We ran DFT (r2SCAN) on a Zn atom (neighbours O at 1.91, 1.96 and 2.00 Å; H at 1.64 Å; nearest metal Zn at 2.56 Å; 1.64 Å from the defect) at interstitial H (charge -1; as H on metal; nearest metals Zn at 1.6 Å, Zn at 1.8 Å, Ga at 2.8 Å, Ga at 3.0 Å and In at 3.1 Å) in amorphous InGaZnO<sub>4</sub> generated with a cooling rate of 3 K/ps (remark: not checked against measurements; a learned potential made the glass; usually not the lowest form at this charge; without the cell's charged background, about 0.2 eV higher per unit of positive charge; with the core hole its sign may differ) and found that its initial-state Zn 1s binding-energy shift (relative to its element's mean in the defect-free film) is 0.46 eV and its initial-state Zn 1s binding-energy shift (relative to the same atom without the defect) is 0.18 eV.
When the I + Bi system (two neutral atoms in free space) (lowest-lying state found, taken as positive with the positive pole at Bi) is calculated with scalar-relativistic r²SCAN, the dipole moment (0.4 Å apart) is -1.03 D, the dipole moment (0.45 Å apart) is -1.06 D, the dipole moment (0.5 Å apart) is -0.56 D, the dipole moment (0.6 Å apart) is -0.80 D, the dipole moment (0.7 Å apart) is 0.61 D and the dipole moment (0.8 Å apart) is -0.67 D.
We ran ωB97X-D3(BJ) on the gas-phase reaction CH3C(O)OH + SiF(OSiH3)3 → HF + Si(OSiH3)3(OC(O)(CH3)) (second reactant: a molecular model of a fluoride; surface modeled: silica) and found that its activation entropy at 298 K and 1 bar (from separated reactants, singlet path) is -202.0 J/(mol K) and its zero-point contribution to the activation enthalpy (from separated reactants, singlet path) is -1.4 kJ/mol.
When surface decomposition of AlHBr<sub>2</sub>* to AlBr<sub>2</sub>* + H* on the Al termination of Al<sub>3</sub>Ti(110) is calculated with RPBE//rev-vdW-DF2, the activation barrier from the adsorbed reactant is 0.39 eV and the energy of the transition state relative to the gas-phase reactant is -1.00 eV.
When the reaction NH2* + O* → NH* + OH* on TiN(100) is calculated with non-spin-polarized r²SCAN+rVV10//rev-vdW-DF2 (remark: the same calculation in rev-vdW-DF2 missed its lab check; these minima needn't be the lowest), the forward barrier from the local minimum just before the transition state is 0.666 eV and the reverse barrier from the local minimum just after the transition state is 0.112 eV.
We ran optB88-vdW//rev-vdW-DF2 on atomic Al adlayer on Ru(10-15) (surface cell area 1.35 nm²) (remark: not checked against measurements; lies above a mixture of thinner and denser layers in rev-vdW-DF2) and found that its mean formation energy per adsorbate (8.9 per nm², against Al(s)) is -1.61 eV.
We ran r²SCAN-D4//ωB97X-D3(BJ) on the gas-phase dissociative ionization e⁻ + SOF → SO⁺ + F + 2 e⁻ (remark: not checked against measurements) and found that its thermochemical threshold energy at 0 K is 14.26 eV.
We ran ωB97M-V//ωB97X-D3(BJ) on the reactant complex of the gas-phase reaction Hf(CH3O)3Cp + Si(NH2)4 → Hf(CH3O)2(NH2)Cp + Si(NH2)3(OCH3) (singlet; second reactant: a molecular model of an amino group; surface modeled: silicon nitride) (remark: not checked against measurements) and found that its enthalpy at 298 K relative to the separated reactants is -59.3 kJ/mol.
When a short-circuited metal-ferroelectric-metal capacitor with (001)-oriented Pca21 Hf<sub>0.5</sub>Zr<sub>0.5</sub>O<sub>2</sub> and RuAl(110) electrodes (6-cation-layer film, cation-ordered, RuAl electrodes (CsCl structure) strained to the film's lattice, monodomain, sharp interfaces, polarization referenced to the cubic fluorite phase) is calculated with r²SCAN+rVV10 (remark: the same calculation in HSE06 missed its lab check; the film is so thin that its interfaces distort its middle), the electron barrier (interface that the polarization points away from) is 1.62 eV, the electron barrier (interface that the polarization points toward) is 1.52 eV, the hole barrier (interface that the polarization points away from) is 2.98 eV and the hole barrier (interface that the polarization points toward) is 3.08 eV.
When the reaction Sc(CH3C(O)CHC(CH2)O)(acac)2* → Sc(acac)2* + CH3C(O)CHC(CH2)O* on Al/Sc-terminated Al3Sc(111) (acac: acetylacetonate) is calculated with r²SCAN+rVV10//rev-vdW-DF2 (remark: this method puts whole depositions too far uphill), the reaction energy (each species adsorbed separately) is 0.14 eV.
We ran transition-state theory on r²SCAN+rVV10 on the reaction N-H* + Ru(EtCp)2 → N-Ru(EtCp)* + EtCpH (Ru(EtCp)2 = bis(ethylcyclopentadienyl)ruthenium) at a full inhibitor layer of benzotriazole (bound by benzotriazole + NH2* → C6H4N3* + NH3; 3.4 per nm²), less one molecule per cell, on a-Si<sub>3</sub>N<sub>4</sub> with 4.3 NH<sub>2</sub>/nm² and 4.3 NH/nm² (supercell area 1.16 nm², p<sub>gas</sub> = 10 Pa) (remark: not checked against measurements; its edge-sharing tetrahedra may be unusually reactive; one patch of a glass that a learned potential made; the slab has a lower form; with estimated vibrations) and found that its log10 of the net rate per site in s⁻¹, ignoring competing reactions (150 °C) is -23.8, its log10 of the net rate per site in s⁻¹, ignoring competing reactions (250 °C) is -19.6 and its log10 of the net rate per site in s⁻¹, ignoring competing reactions (350 °C) is -16.6.
We ran dielectric-dependent range-separated hybrid r²SCAN on P on S's site in free-standing monolayer 1T-HfS2 and found that its most stable charge with Fermi level in mid gap is -1 e, its highest stable charge is 2 e and its lowest stable charge is -1 e.
When polar orthorhombic (Pca21) Hf<sub>0.5</sub>Zr<sub>0.5</sub>O<sub>2</sub> with Cd on 6.25% of the cation sites and compensating vacancies on 3.12% of the O sites (no applied stress, random alloy modelled by one Hf<sub>15</sub>Zr<sub>15</sub>Cd<sub>2</sub>O<sub>62</sub> SQS, single-domain, axis convention: 1 the longest axis, 3 parallel to P on the fluorite-referenced branch) is calculated with DFT-PBEsol (remark: not checked against measurements), the piezoelectric constant e33 is -1.09 C/m², the piezoelectric constant e31 is -1.05 C/m², the piezoelectric constant e32 is -1.42 C/m², the piezoelectric constant e15 is -0.10 C/m² and the piezoelectric constant e24 is 0.60 C/m².
We ran HSE06+rVV10 on r²SCAN+rVV10 geometries on Cs on free-standing divacancy graphene (remark: the same calculation in r2SCAN+rVV10 missed its lab check) and found that its binding energy (at its deepest site, against the free atom, positive if bound) is 2.60 eV, its energy relative to the free atom (at the transition state for passing through) is 5.59 eV, its energy relative to an adatom on the pristine sheet (at its deepest site) is -0.95 eV and its energy relative to an adatom on the pristine sheet (at the transition state for passing through) is 7.24 eV.
When polar orthorhombic (Pca21) ZrO2 with Al on 6.25% of the cation sites, Gd on 6.25% of the cation sites and compensating vacancies on 3.12% of the O sites (stress-free, one quasi-random Zr28Al2Gd2O62 cell, single domain, axis 1 the long one and 3 along the polarization as counted from fluorite) is calculated with r²SCAN+rVV10 (remark: not checked against measurements; a more distorted form of the stress-free polar phase is lower), the elastic constant C11 is 300 GPa, the elastic constant C22 is 359 GPa, the elastic constant C33 is 337 GPa, the elastic constant C23 is 121 GPa, the elastic constant C13 is 100 GPa and the elastic constant C12 is 131 GPa.
We ran r²SCAN+rVV10 on polar orthorhombic (Pca21) Hf<sub>0.5</sub>Zr<sub>0.5</sub>O<sub>2</sub> with Ga on 12.5% of the cation sites and compensating vacancies on 3.12% of the O sites ((001) film, in-plane biaxial strain -2%, a single quasi-random Hf<sub>14</sub>Zr<sub>14</sub>Ga<sub>4</sub>O<sub>62</sub> configuration) and found that its effective coordination number of O is 3.3 and its mean bond length of O is 2.091 Å.
When the reaction PhSH → SPh* + H* (by S-H scission; PhSH = benzenethiol) on bare Cu(111) slab (supercell area 0.88 nm², p<sub>gas</sub> = 10 Pa) is calculated with transition-state theory on rev-vdW-DF2//r²SCAN+rVV10 (remark: this method missed its lab check on sticking probabilities; assumes that the H is carried off), the log10 of the net rate per site in s⁻¹, ignoring competing reactions (150 °C) is 4.3, the log10 of the net rate per site in s⁻¹, ignoring competing reactions (250 °C) is 4.0, the log10 of the net rate per site in s⁻¹, ignoring competing reactions (350 °C) is 3.5 and the log10 of the net rate per site in s⁻¹, ignoring competing reactions (450 °C) is 3.1.
When C-site Co (Co<sub>C</sub>) in 4H-carborundum in P6<sub>3</sub>mc, hexagonal (4H, Co_C(k), q = -1, Co atom relaxed off-site, akin to an Co_i–vacancy complex) is calculated with DFT-PBEsol (remark: from a small supercell, whose images affect the defect strongly), the distance from Co to Si (the 4th to 5th nearest Si among the neighbors of Co and of its starting site) is 2.39 Å, the stretching force constant between Co and Si (the 4th to 5th nearest Si among the neighbors of Co and of its starting site) is 2.7 eV/Å², the distance from Co to Si (the 6th nearest Si among the neighbors of Co and of its starting site) is 2.41 Å, the stretching force constant between Co and Si (the 6th nearest Si among the neighbors of Co and of its starting site) is 2.2 eV/Å², the distance from Co to Si (the 7th nearest Si among the neighbors of Co and of its starting site) is 3.48 Å and the stretching force constant between Co and Si (the 7th nearest Si among the neighbors of Co and of its starting site) is 0.4 eV/Å².
When the aqueous Si(OH)<sub>3</sub>-OSiF<sub>3</sub> + OH⁻ reaction (Si–O cleavage, SiO<sub>2</sub> cluster model) (plus 3 explicit H2O, etchant conc. 1 M, proceeding associatively) is calculated with ωB97M-V/C-PCM//B3LYP-D4 (remark: this method missed its lab check), the Gibbs energy barrier at 25 °C (largest rise from the reactants or any minimum reached first) is 46.6 kJ/mol and the log10 of the Eyring rate per bond in s⁻¹ (25 °C, 1 mol/L of etchant) is 4.6.
When the transition state for diffusion of S into the Si-terminated tetragonal MoSi2(112) surface (1.2 × 10¹⁴ S atoms/cm², between the preferred adsorption site and the preferred site up to 2.15 Å below the surface) is calculated with rev-vdW-DF2 (remark: the saddle leads to a state with a displaced host atom), the height of S above the clean surface's top atoms is -1.80 Å, the distance from S to the nearest Si is 2.22 Å, the distance from S to the nearest Mo is 2.26 Å and the Bader charge of S is -1.31 e.
When a native Si interstitial (Si<sub>i</sub>) in α-quartz silicon(IV) oxide (total spin moment of 0 μB in the +2 charge state and 1 μB in the +1 charge state, with a metastable structure in the +2 charge state) is calculated with DFT (r2SCAN) (remark: such values missed their lab check), the relaxation energy (charge +2, from the geometry of charge +1) is 2.25 eV and the relaxation energy (charge +1, from the geometry of charge +2) is 2.44 eV.
When a vacancy (v<sub>Co</sub>) in α-cobalt metal is calculated with DFT-PBEsol, the change in the total moment from the defect is -0.9 μB.
When the aqueous oxidation of the Si-Si bond of SiHF2-SiH3 (a cluster model of silicon) by HO2⁻ (3 further explicit waters, etchant at 1 mol/L, multistep oxidation) is calculated with ωB97M-V/C-PCM//B3LYP-D4 (remark: this method missed its lab check; no saddle was found, so a constrained structure stands in for it; in ωB97M-V/SMD it lies below a neighboring minimum, so is no barrier from that side), the Gibbs energy of the first transition state relative to the separated reactants (Si-O forms, 25 °C) is 14.5 kJ/mol.
When the I + Ta system (two neutral atoms in free space) (lowest electronic state found, head-on collision, vs. center-of-mass energy) is calculated with scalar-relativistic PBE0 (remark: not checked against measurements), the distance of closest approach (at 1000 eV) is 0.747 Å and the distance of closest approach (at 3000 eV) is 0.551 Å.